Crystal & Case & Method & Remark & Interatomic distance from the attacked Ge center to the leaving-group Se [Å] & Interatomic distance from the attacked Ge center to the O of the reacting molecule [Å] & O(molecule)–H(transferred) distance [Å] & Internuclear distance r from the migrating H to the leaving-group Se [Å] \\
\hline
amorphous GeSe2 network & reaction Ge-Se + H2O → Ge-OH + H-Se of one molecule with one Ge-Se bond, encounter complex before reaction at one typical 2.36 Å bond, first shell of attacked Ge: 4 Se, of departing Se: 2 Ge, angle at Se 95° & r2SCAN+rVV10 & a learned potential made the glass & 2.36 & 6.47 & 0.97 & 5.21 \\